First-principles data

[ωB97M-V/SMD//B3LYP-D4] HF-induced Ta–N bond rupture in the oxidized tantalum nitride surface model TaO(OH)2-NHTaO(OH)2 under aqueous conditions, 3 further explicit waters, etchant at 1 mol/L, a path on which the metal first binds the new group (remark: this method missed its lab check; includes the metal's uptake of water; the metal may hold too few waters; forms with a further bridge, which can be much lower, were left out): Gibbs energy of the reactant complex relative to the separated reactants (25 °C) = -91.7 kJ/mol, Gibbs energy of the first transition state relative to the separated reactants (Ta-F forms and H transfer, 25 °C) = 24.7 kJ/mol, Gibbs energy of the intermediate relative to the separated reactants (with the bond whole and a new group other than water on the metal, 25 °C) = -83.4 kJ/mol, Gibbs energy of the second transition state relative to the separated reactants (Ta-N breaks, 25 °C) = 54.8 kJ/mol, Gibbs energy of the product complex relative to the separated reactants (25 °C) = -187.3 kJ/mol
[LC-ωPBE-D3(BJ)/SMD//B3LYP-D4] the aqueous cleavage of the Si-Br bond of Si(SiH3)3-Br (a cluster model of silicon after a halogen's etch) by acid hydrolysis with H3O⁺, 3 further explicit waters, etchant at 1 mol/L, associative path (remark: this method missed its lab check; a structure keeps a stray imaginary mode; probably too high, as the hydronium must stay beside the bond): Gibbs energy of the reactant complex relative to the separated reactants (25 °C) = 30.6 kJ/mol
[ωB97M-V/C-PCM//B3LYP-D4] the aqueous cleavage of the Si-N bond of Si(NH2)3-NHSiH3 (a cluster model of silicon nitride) by H2SO4, 3 further explicit waters, etchant at 1 mol/L, its parts already together, associative path (remark: this method missed its lab check): Gibbs energy of the reactant complex relative to the separated reactants (25 °C) = -37.1 kJ/mol, Gibbs energy of the first transition state relative to the separated reactants (Si-O forms, 25 °C) = -33.8 kJ/mol, Gibbs energy of the first intermediate relative to the separated reactants (adduct, 25 °C) = -41.5 kJ/mol, Gibbs energy of the second intermediate relative to the separated reactants (adduct, 25 °C) = -99.0 kJ/mol, Gibbs energy of the third transition state relative to the separated reactants (H transfer, 25 °C) = -97.2 kJ/mol, Gibbs energy of the third intermediate relative to the separated reactants (adduct, 25 °C) = -95.6 kJ/mol
[PBE0-D3(BJ)/SMD//B3LYP-D4] attack of aqueous OH⁻ on SiGe beneath its native oxide (modeled by the Si(OSiH3)3-GeH3 cluster) with rupture of the Si–Ge bond, 3 further explicit waters, etchant at 1 mol/L, associative path (remark: this method missed its lab check): Gibbs energy of the reactant complex relative to the separated reactants (25 °C) = 36.9 kJ/mol, Gibbs energy of the first transition state relative to the separated reactants (Si-O forms, 25 °C) = 51.3 kJ/mol, Gibbs energy of the first intermediate relative to the separated reactants (adduct, 25 °C) = 8.2 kJ/mol, Gibbs energy of the second transition state relative to the separated reactants (Si-Ge breaks, 25 °C) = 18.1 kJ/mol, Gibbs energy of the second intermediate relative to the separated reactants (with the bond broken and a new group on the center, 25 °C) = -32.7 kJ/mol, Gibbs energy of the third transition state relative to the separated reactants (H transfer, 25 °C) = -24.9 kJ/mol
[ωB97M-V/SMD//B3LYP-D4] Si–N bond cleavage by aqueous OH⁻ in the silicon nitride cluster model Si(NH2)2F-NHSiH3, 4 further explicit waters, etchant at 1 mol/L, associative path (remark: this method missed its lab check): Gibbs energy of the reactant complex relative to the separated reactants (25 °C) = 23.9 kJ/mol, Gibbs energy of the first transition state relative to the separated reactants (Si-O forms, 25 °C) = 52.6 kJ/mol, Gibbs energy of the first intermediate relative to the separated reactants (adduct, 25 °C) = -14.2 kJ/mol, Gibbs energy of the second transition state relative to the separated reactants (H transfer, 25 °C) = 22.7 kJ/mol, Gibbs energy of the second intermediate relative to the separated reactants (adduct, 25 °C) = 20.5 kJ/mol, Gibbs energy of the product complex relative to the separated reactants (25 °C) = -32.2 kJ/mol
[PBE0-D3(BJ)/SMD//B3LYP-D4] aqueous cleavage of the Si-O bond of SiF3-OSO2OH (a cluster model of SiO2 in sulfuric acid) by HF, 3 further explicit waters, etchant at 1 mol/L, associative path (remark: this method missed its lab check): Gibbs energy of the reactant complex relative to the separated reactants (25 °C) = -42.2 kJ/mol, Gibbs energy of the first transition state relative to the separated reactants (Si-F forms and 2 H transfers, 25 °C) = -19.3 kJ/mol, Gibbs energy of the intermediate relative to the separated reactants (adduct, 25 °C) = -56.5 kJ/mol, Gibbs energy of the product complex relative to the separated reactants (25 °C) = -56.8 kJ/mol
[PBE0-D3(BJ)/SMD//B3LYP-D4] H2SO4-mediated Hf–O bond scission in the HfO2 model cluster Hf(OH)3-OHf(OH)3 in water, 3 further explicit waters, etchant at 1 mol/L, its parts already together, a path on which the metal first binds the new group (remark: this method missed its lab check; includes the metal's uptake of water; the metal may hold too few waters; forms with a further bridge, which can be much lower, were left out): Gibbs energy of the reactant complex relative to the separated reactants (25 °C) = -120.1 kJ/mol, Gibbs energy of the first transition state relative to the separated reactants (Hf-O forms, 25 °C) = -93.8 kJ/mol, Gibbs energy of the first intermediate relative to the separated reactants (with the bond whole and a new group other than water on the metal, 25 °C) = -150.4 kJ/mol, Gibbs energy of the second intermediate relative to the separated reactants (with the bond whole and a new group other than water on the metal, 25 °C) = -105.9 kJ/mol, Gibbs energy of the third transition state relative to the separated reactants (Hf-O breaks, 25 °C) = -99.2 kJ/mol, Gibbs energy of the product complex relative to the separated reactants (25 °C) = -134.2 kJ/mol
[ωB97M-V/SMD//B3LYP-D4] the aqueous cleavage of the Si-Si bond of Si(SiH3)2(OH)-SiH3 (a cluster model of silicon) by OH⁻, 1 further explicit water, etchant at 1 mol/L, associative path (remark: this method missed its lab check; with so few waters the separated reactants lie too high, so the etchant seems too reactive): Gibbs energy of the reactant complex relative to the separated reactants (25 °C) = -36.5 kJ/mol, Gibbs energy of the first transition state relative to the separated reactants (Si-O forms and H transfer, 25 °C) = 19.4 kJ/mol, Gibbs energy of the first intermediate relative to the separated reactants (adduct, 25 °C) = -18.4 kJ/mol, Gibbs energy of the second transition state relative to the separated reactants (Si-Si breaks, 25 °C) = -3.1 kJ/mol, Gibbs energy of the second intermediate relative to the separated reactants (with the bond broken and a new group on the center, 25 °C) = -27.1 kJ/mol, Gibbs energy of the third transition state relative to the separated reactants (H transfer, 25 °C) = -16.4 kJ/mol
[r2SCAN-D4/SMD//B3LYP-D4] Si–N bond cleavage by aqueous HF2⁻ in the silicon nitride cluster model Si(NHSiH3)F2-NHSiH3, 3 further explicit waters, etchant at 1 mol/L, associative path (remark: this method missed its lab check): Gibbs energy of the reactant complex relative to the separated reactants (25 °C) = 20.7 kJ/mol, Gibbs energy of the first transition state relative to the separated reactants (Si-F forms, 25 °C) = 26.2 kJ/mol, Gibbs energy of the first intermediate relative to the separated reactants (adduct, 25 °C) = -10.9 kJ/mol, Gibbs energy of the second transition state relative to the separated reactants (2 H transfers, 25 °C) = 0.4 kJ/mol, Gibbs energy of the second intermediate relative to the separated reactants (adduct, 25 °C) = -0.8 kJ/mol, Gibbs energy of the third transition state relative to the separated reactants (Si-F forms, 25 °C) = 13.5 kJ/mol
[DLPNO-CCSD(T)/CBS//B3LYP-D4 plus ωB97M-V/SMD solvation] wet-etch step in which aqueous OH⁻ breaks the Mo-O bond of the MoO3 cluster model MoO2(OH)-OMoO2OH, 3 further explicit waters, etchant at 1 mol/L, hydrolysis (remark: this method missed its lab check; includes the metal's uptake of water; the metal may hold too few waters; forms with a further bridge, which can be much lower, were left out): Gibbs energy of the reactant complex relative to the separated reactants (25 °C) = -88.9 kJ/mol, Gibbs energy of the transition state relative to the separated reactants (Mo-O breaks, 25 °C) = -51.1 kJ/mol, Gibbs energy of the product complex relative to the separated reactants (25 °C) = -55.9 kJ/mol
[DLPNO-CCSD(T)/CBS//B3LYP-D4 plus ωB97M-V/SMD solvation] the aqueous oxidation of the Si-H bond of Si(OH)F2-H by H2O2, 3 further explicit waters, etchant at 1 mol/L, multistep oxidation (remark: this method missed its lab check): Gibbs energy of the reactant complex relative to the separated reactants (25 °C) = 23.9 kJ/mol, Gibbs energy of the intermediate relative to the separated reactants (adduct, 25 °C) = 55.2 kJ/mol, Gibbs energy of the second transition state relative to the separated reactants (H-O forms, Si-H breaks, O-O breaks and H transfer, 25 °C) = 100.1 kJ/mol, Gibbs energy of the product complex relative to the separated reactants (25 °C) = -443.5 kJ/mol
[PBE0-D3(BJ)/SMD//B3LYP-D4] H3PO4-assisted water attack on Si(OH)3–OB(OH)2 with Si–O bond rupture in the aqueous phase (molecular model of borosilicate glass), 3 further explicit waters, etchant at 1 mol/L, associative path (remark: this method missed its lab check): Gibbs energy of the reactant complex relative to the separated reactants (25 °C) = 15.2 kJ/mol, Gibbs energy of the first transition state relative to the separated reactants (Si-O forms, 25 °C) = 67.8 kJ/mol, Gibbs energy of the first intermediate relative to the separated reactants (adduct, 25 °C) = 54.5 kJ/mol, Gibbs energy of the second transition state relative to the separated reactants (2 H transfers, 25 °C) = 62.9 kJ/mol, Gibbs energy of the second intermediate relative to the separated reactants (adduct, 25 °C) = 62.4 kJ/mol, Gibbs energy of the third transition state relative to the separated reactants (Si-O breaks and H transfer, 25 °C) = 61.0 kJ/mol